Calculated properties

| compound | space group | case | method | electronic density of states near the Fermi level (within about 0.4 eV) [states/eV per atom] |
|---|---|---|---|---|
| Nb10LiGa7 | #8 | far pair | DFT-PBEsol | 0.546 |
| Zr2Ge | #157 | neutral Ge-site vacancy (site 1 of 2), 27-atom cell | DFT-PBEsol | 0.874 |